Compound & Space group & System & Method & Result \\
\hline
Mg4O8SiSn & P3m1, #156 & - & PET-OMAD-S+D3(BJ) (machine-learned potential) & bulk modulus 115 GPa \\
As2SiTi3Zr3 & P-62m, #189 & - & AM05 & mean density of states in a window of roughly ±0.2 eV centred on EF 0.430 states/eV per atom \\
half-Heusler AsHfRh & - & - & DFT (r2SCAN) & largest normal-mode wavenumber at the simulation cell's Brillouin-zone center 214.3 cm-1 \\
TiPt2S3Se3 & P3m1 & - & r²SCAN+D3(BJ) & average volume per atom 20.3 A^3/atom \\
C5Nb2Si3 & P3m1, #156 & - & DFT (r2SCAN) & average volume per atom 11.9 A^3/atom \\
magnesium gallium nitride Mg6Ga2N & Fm-3m, #225 & - & r²SCAN-L & average volume per atom 17.2 A^3/atom \\
Cu2TeS & Cmc21 & - & DFT (r2SCAN) & bulk modulus 42 GPa \\
FLiO3Se & C2/m, #12 & - & MS-B86bl & calculated lowest direct bandgap 4.431 eV \\
AsCaNNi & P4/nmm, #129 & - & hybrid DFT (HSE06) & lowest q = 0 optical phonon frequency ν_opt (minus sign if imaginary) 135.8 cm-1 \\
Ni-Ru compound NiRu & Pm-3m, #221 & on the lattice of NiMn & DFT (r2SCAN) & mean density of states in a window of roughly ±0.2 eV centred on EF 1.138 states/eV per atom; Fermi-surface average of vF 4.452 10⁵ m/s; largest atomic spin magnetic moment 0.000 μB \\
Hf-Au-Cu compound Hf3AuCu2 & P4/mmm, #123 & - & DFT (r2SCAN) & ρ0λ along c 22.44 10⁻¹⁶ Ω m² \\
AgSSeY & Cmm2, #35 & - & r²SCAN+D3(BJ)-ATM & lowest q = 0 optical phonon frequency ν_opt (minus sign if imaginary) 34.60 cm-1; average electronic part of the relative permittivity 7.528; direction-averaged n(0) 2.744 \\
Pb3S2Se & C2/c, #15 & -1.6% biaxial strain in the (001) plane & PET-OMat-S (machine-learned potential) & average volume per atom 27.7 A^3/atom \\
ordered Ga0.75Al0.25As & Cm, #8 & on the lattice of Ga3AlP4 & DFT (r2SCAN) & lowest q = 0 optical phonon frequency ν_opt (minus sign if imaginary) 39.56 cm-1 \\
Nb-Pd compound NbPd & P4/mmm, #123 & - & DFT (r2SCAN) & Debye temperature (elastic) 357.5 K \\
hafnium platinum silicide HfPtSi & F-43m, #216 & +2% uniaxial strain along [001] & PBEsol on HSE06 bands + SOC & directionally averaged electron mobility at 300 K 55.53 cm²/Vs; electron mobility μe in the loading direction at T = 300 K 61.79 cm²/Vs; mean transverse electron mobility (⊥ to the loading axis, 300 K) 52.40 cm²/Vs; μp at 300 K (isotropic average) 163.7 cm²/Vs; longitudinal hole mobility μh (along the stress, T = 300 K) 147.2 cm²/Vs; average hole mobility perpendicular to the stress at 300 K 172.0 cm²/Vs \\
S5SbScSn2 & R3m, #160 & - & rVV10 & bulk modulus 34 GPa \\
fluorite-type In2Pt & - & +3% shear strain between [110] and [001] & N12 & lowest q = 0 optical phonon frequency ν_opt (minus sign if imaginary) 130.2 cm-1 \\
Hf-Mn-Ru-Rh compound HfMnRuRh & F-43m, #216 & - & DFT (LDA) & formation energy from the elements -0.33 eV atom⁻¹ \\
Hf3ZrSn2 & P-4m2 & - & SCAN & calculated band gap 0.00 eV \\
calcium gold antimonide CaAu4Sb & F-43m, #216 & - & hybrid DFT (HSE06) & formation energy from the elements -0.40 eV atom⁻¹ \\
O6Pb3Si & R-3, #148 & - & DFT (r2SCAN) & average volume per atom 12.5 A^3/atom \\
Pt2Mo-type MoNi2 & Immm, #71 & -1.5% biaxial strain in the (001) plane & DFT-PBEsol & lowest q = 0 optical phonon frequency ν_opt (minus sign if imaginary) 169.8 cm-1 \\
Nb-Mn-V-Pt compound Nb2MnVPt4 & Cmmm, #65 & - & DFT-PBEsol & average volume per atom 14.8 A^3/atom \\